Calculated properties

DFT-r2SCAN gives cubic Mg₃Ga [Pm3̄m] a density ρ of 2.95 g/cm³, an E_compound − E_competing phases of 45 meV/atom, a cohesive energy of 2.07 eV per atom and a density of states at the Fermi energy of 0.37 per eV per atom. DFT-r2SCAN predicts that cubic LiCuSb [F4̄3m] has a density ρ of 5.89 g/cm³, an E_compound − E_competing phases of 1 meV/atom, a cohesive energy of 3.02 eV per atom and a density of states at the Fermi energy of 0.37 per eV per atom.